| formula | space group | system | theory | remark | result |
|---|---|---|---|---|---|
| ordered Mo0.5W0.5S2 | P-6m2 | - | r2SCAN | doubtful: it includes the strain energy of another functional's geometry | ΔH_f -0.97 eV atom⁻¹ |
| CoPd2Ni | P2/m | - | optB88-vdW | - | magnetization M 0.79 μ_B/atom |
| L10 NiZn | P4/mmm | biaxial ε_∥ = -1.6%, (001) plane | PBEsol | - | density of electronic states g(E) within roughly 0.2 eV on either side of the Fermi level 0.334 states/eV per atom; mean Fermi velocity ⟨v_F⟩ 7.038 10⁵ m/s |
| Fe2Pt | I4/mmm | - | PBEsol | - | volume per atom 12.7 Å³ per atom |
| Li4TeSeO8 | Amm2 | +1.5% biaxial strain in the (001) plane | PBEsol | - | calculated smallest direct gap 2.562 eV |
| ordered Cd0.5Hg0.5S0.5Te0.5 | P3m1 | - | SevenNet-0+D3(BJ) (machine-learned potential) | without LO-TO splitting | highest optical phonon frequency at Γ 248 cm-1 |
| PbSi5C3Ge3 | P3m1 | - | PET-OMAD-S (machine-learned potential) | - | lowest Γ-point phonon frequency excluding acoustic modes (imaginary reported as negative) 39.38 cm-1 |
| K2BaSi4 | Ima2 | ε_[010] = +2.4%, uniaxial | CHGNet 0.3.0 (machine-learned potential) | - | E_strained − E_unstrained 0.479 meV per atom; stress along the uniaxial loading direction (positive for tension) 0.200 GPa |